Compound  System  Theory  Remark  Result
non-crystalline HfO2 with 6.7 surface OH groups per square nanometer  reaction C2H5* → C2H4 + H* at a full inhibitor layer of iodoethane (bound by EtI → C2H5* + I*; 1.7 per nm²), 1.19 nm² of surface per supercell  transition-state theory on optB88-vdW//r²SCAN+rVV10  r2SCAN+rVV10 missed its lab check on layers' densities and losses; one patch of a glass that a learned potential made  Arrhenius activation energy for the forward reaction (250 °C) 1.81 eV; log10[k₊ (s⁻¹)] for the forward reaction at 250 °C -4.4; decadic logarithm of the reverse reaction rate constant, k in s⁻¹, at 250 °C 3.0; Ea,des of the gaseous product at 250 °C (Arrhenius) 0.43 eV; decadic logarithm of the rate constant for release of the gaseous product from the surface in s⁻¹ at 250 °C 11.0
amorphous Al2O3 with 7.2 OH per nm²  reaction C5H10F3OSi* + H* → C5H11F3OSi at a full inhibitor layer of (dimethylamino)dimethyl(3,3,3-trifluoropropyl)silane (bound by SiMe2(C2H4CF3)(NMe2) + H* → SiC5H10F3* + C2H7N; 1.8 per nm²), 1.11 nm² cell  transition-state theory on r²SCAN+rVV10  this method missed its lab check on layers' densities and losses; one patch of a glass that a learned potential made; the slab has a lower form  Arrhenius activation energy for the forward reaction (250 °C) 1.23 eV; base-10 logarithm of the forward frequency factor in s⁻¹ at 250 °C 12.5; log10[k₊ (s⁻¹)] for the forward reaction at 250 °C 0.6; Ea,des of the gaseous product at 250 °C (Arrhenius) 1.20 eV; log10 of the pre-exponential factor for product desorption in s⁻¹ at 250 °C 19.6; decadic logarithm of the rate constant for release of the gaseous product from the surface in s⁻¹ at 250 °C 8.0
bare Cu(111)  reaction 2 CH3S* → (CH3S)2 at a full inhibitor layer of methanethiol (bound by MeSH → CH3S* + ½ H2; 6.1 per nm²), 1.48 nm² cell  transition-state theory on rev-vdW-DF2//r²SCAN+rVV10  r2SCAN+rVV10 missed its lab check on layers' densities and losses; with estimated vibrations  Arrhenius activation energy for the forward reaction (250 °C) 1.47 eV; log10[k₊ (s⁻¹)] for the forward reaction at 250 °C -1.3; decadic logarithm of the reverse reaction rate constant, k in s⁻¹, at 250 °C 12.8; Ea,des of the gaseous product at 250 °C (Arrhenius) 0.74 eV; decadic logarithm of the rate constant for release of the gaseous product from the surface in s⁻¹ at 250 °C 10.7
clean (110) surface of tungsten  reaction CHO2* → H* + CO2 at a full inhibitor layer of HCOOH (bound by HCOOH → CHO2* + ½ H2; 7.4 per nm²), 1.48 nm² of surface per supercell  transition-state theory on optB88-vdW//r²SCAN+rVV10  r2SCAN+rVV10 missed its lab check on layers' densities and losses; a higher saddle may lie on the way  Arrhenius activation energy for the forward reaction (250 °C) 1.48 eV; log10[k₊ (s⁻¹)] for the forward reaction at 250 °C -0.5; decadic logarithm of the reverse reaction rate constant, k in s⁻¹, at 250 °C 4.2
hydroxylated m-ZrO2(-111) slab carrying 4.5 bridging OH per nm²  reaction C3H9OSi* + H* → C3H10OSi at a full inhibitor layer of (dimethylamino)trimethylsilane (bound by SiMe3(NMe2) + H* → SiC3H9* + C2H7N; 3.0 per nm²), 1.33 nm² of surface per supercell  transition-state theory on r²SCAN+rVV10  this method missed its lab check on layers' densities and losses  Arrhenius activation energy for the forward reaction (250 °C) 0.50 eV; base-10 logarithm of the forward frequency factor in s⁻¹ at 250 °C 12.2; log10[k₊ (s⁻¹)] for the forward reaction at 250 °C 7.3; Ea,des of the gaseous product at 250 °C (Arrhenius) 1.34 eV; log10 of the pre-exponential factor for product desorption in s⁻¹ at 250 °C 19.1; decadic logarithm of the rate constant for release of the gaseous product from the surface in s⁻¹ at 250 °C 6.2
amorphous WO3 with 4.1 OH/nm² (model of the native oxide on W)  reaction C2H3O2* + H* → AcOH at a full inhibitor layer of acetic acid (bound by AcOH + OH* → C2H3O2* + H2O; 3.4 per nm²), 1.46 nm² of surface per supercell  transition-state theory on r²SCAN+rVV10  this method missed its lab check on layers' densities and losses; a higher saddle may lie on the way; one patch of a glass that a learned potential made  Arrhenius activation energy for the forward reaction (250 °C) 0.77 eV; base-10 logarithm of the forward frequency factor in s⁻¹ at 250 °C 12.6; log10[k₊ (s⁻¹)] for the forward reaction at 250 °C 5.2; decadic logarithm of the reverse reaction rate constant, k in s⁻¹, at 250 °C 12.3
clean TiN(100)  reaction CHO2* → H* + CO2 at a full inhibitor layer of HCOOH (bound by HCOOH → CHO2* + ½ H2; 5.6 per nm²), 1.78 nm² of surface per supercell  transition-state theory on r²SCAN+rVV10  this method missed its lab check on layers' densities and losses; a higher saddle may lie on the way  Arrhenius activation energy for the forward reaction (250 °C) 2.08 eV; base-10 logarithm of the forward frequency factor in s⁻¹ at 250 °C 14.4; log10[k₊ (s⁻¹)] for the forward reaction at 250 °C -5.7; decadic logarithm of the reverse reaction rate constant, k in s⁻¹, at 250 °C 12.1
non-crystalline SiO2 with 4.1 surface OH groups per square nanometer  reaction C2H2N3* + H* → triazole at a full inhibitor layer of 1,2,4-triazole (bound by triazole + OH* → C2H2N3* + H2O; 3.4 per nm²), 1.45 nm² of surface per supercell  transition-state theory on r²SCAN+rVV10  this method missed its lab check on layers' densities and losses; a lower path may exist; one patch of a glass that a learned potential made; the products lie above the transition state; the slab has a lower form  Arrhenius activation energy for the forward reaction (250 °C) 1.00 eV; base-10 logarithm of the forward frequency factor in s⁻¹ at 250 °C 12.6; log10[k₊ (s⁻¹)] for the forward reaction at 250 °C 3.0
amorphous MoO3 with 4.1 OH per nm² (a model of molybdenum's native oxide)  reaction C6H11O* + H* → C6H12O at a full inhibitor layer of 3-hexyne (bound by hexyne + H* → C6H11*; 2.7 per nm²), 1.46 nm² cell  transition-state theory on HSE06-D3(BJ)//r²SCAN+rVV10  r2SCAN+rVV10 missed its lab check on layers' densities and losses; one patch of a glass that a learned potential made; the reference surface relaxed to a lower form  Arrhenius activation energy for the forward reaction (250 °C) 1.23 eV; log10[k₊ (s⁻¹)] for the forward reaction at 250 °C 1.0; decadic logarithm of the reverse reaction rate constant, k in s⁻¹, at 250 °C 9.5; Ea,des of the gaseous product at 250 °C (Arrhenius) 1.54 eV; decadic logarithm of the rate constant for release of the gaseous product from the surface in s⁻¹ at 250 °C 4.0